Simulation summary

Task: estimate the rev-vdW-DF2 result for H transfer from adsorbed HCOOH to the surface, leaving adsorbed COOH, on Ir(211) already bearing 1.6 MeCp ligands per square nanometer (A = 1.82 nm²) (remark: this method missed its lab check on clean surfaces' barriers; the clean surface's cell may differ in width; the clean surface's value is doubtful).
Answer: transition-state destabilization relative to the clean surface, both energies referenced to the gas (positive = less stable) 0.07 eV

Q: What does optB88-vdW//rev-vdW-DF2 give for the elementary step Rh(acac)(CO)2* → Rh(acac)(CO)* + CO* on the rhodium (111) surface predosed with 11.4 Al per nm² (1.57 nm² cell, acac: acetylacetonate) (remark: the same calculation in rev-vdW-DF2 missed its lab check on clean surfaces' barriers; the layer has a lower arrangement that the search missed; the surface itself rearranges; the search may have missed a lower arrangement of the layer; it binds differently on the clean surface)?
A: The transition-state destabilization relative to the clean surface, both energies referenced to the gas (positive = less stable) is -0.60 eV.

Task: estimate the optB88-vdW//rev-vdW-DF2 result for the reaction MoH2Cp2* + O* → MoH2(cyclo[CCHCHCHCH])(Cp)* + OH* on Mo(321) precovered with 10.8 O per nm² (A = 1.67 nm²) (remark: the same calculation in rev-vdW-DF2 missed its lab check on clean surfaces' barriers; the barrier may be far too high, as the path may not begin at the reactant's lowest pose; the clean surface's cell may differ in width; it binds differently on the clean surface).
Answer: transition-state destabilization relative to the clean surface, both energies referenced to the gas (positive = less stable) 3.46 eV

Q: What does RPBE//rev-vdW-DF2 give for the reaction Ru(C2H5)Cp(CO)2* → Ru(CH3CH)Cp(CO)2* + H* on Ru(10-15) precovered with 8.9 O per nm² (A = 1.69 nm²) (remark: the layer has a lower arrangement that the search missed; the layer rearranges into a higher form than its reference, and a lower one may exist; the search may have missed a lower arrangement of the layer; it binds differently on the clean surface)?
A: The transition-state destabilization relative to the clean surface, both energies referenced to the gas (positive = less stable) is 1.40 eV.

Q: What does r2SCAN+rVV10//rev-vdW-DF2 give for the reaction Si2H6* → 2 SiH3* on Co/Si-terminated CoSi(100) precovered with 1.9 (Cp) per nm² (A = 1.56 nm²) (remark: the same calculation in rev-vdW-DF2 missed its lab check on clean surfaces' barriers; the slab's lower magnetic state isn't used; the clean surface's value is doubtful; the clean surface's cell may differ in width)?
A: The transition-state destabilization relative to the clean surface, both energies referenced to the gas (positive = less stable) is -0.02 eV.

Q: What does RPBE//rev-vdW-DF2 give for the reaction Co(acac)2* → Co(acac)* + acac* on Si-terminated CoSi2(111) precovered with 4.7 I per nm² (1.49 nm² cell, acac: acetylacetonate) (remark: getting through the layer probably has a higher barrier; it binds differently on the clean surface)?
A: The transition-state destabilization relative to the clean surface, both energies referenced to the gas (positive = less stable) is 0.91 eV.